[HSEsol] Y5Sc3In4N12 (I-4m2) (remark: doubtful: it includes the strain energy of another functional's geometry): ΔH_mix relative to Sc2InN3 (P4/mmm) and Y2InN3 (P4/mmm) = 29.64 meV per atom